HSEsol run on Ba₄PtP, (001) surface slab, thickness ≈ 10 Å, indices referred to the ordered cell, Pd substituted for the outermost Pt finished: work function = 2.35 eV
r2SCAN run on Zr2Ga (P63/mmc), (10-10) surface, 12.5 Å film finished: work function = 3.71 eV